When an extra N atom in amorphous Ta36Si14N50 (in one cell, at the highest saddle of the easiest endless path, with nearby atoms Si 2.03, Ta 2.09, Ta 2.09, Si 2.19, Si 2.20, Ta 2.51 Å away) is calculated with r²SCAN (remark: a learned potential made the glass), the imaginary vibrational frequency of N in the fixed host (lowest of three modes) is 227 cm⁻¹, the intermediate of the three vibrational eigenfrequencies of the N atom in a static host is 520 cm⁻¹ and the N vibrational frequency (frozen host, highest of three modes) is 602 cm⁻¹.
We ran r²SCAN on an additional N atom in a-Ti42Si8N50 (in one cell, at the highest saddle of the easiest endless path, with nearby atoms Ti 1.94, Si 2.01, Ti 2.06 Å away) (remark: a learned potential made the glass) and found that its imaginary vibrational frequency of N in the fixed host (lowest of three modes) is 102 cm⁻¹, its intermediate of the three vibrational eigenfrequencies of the N atom in a static host is 444 cm⁻¹ and its N vibrational frequency (frozen host, highest of three modes) is 523 cm⁻¹.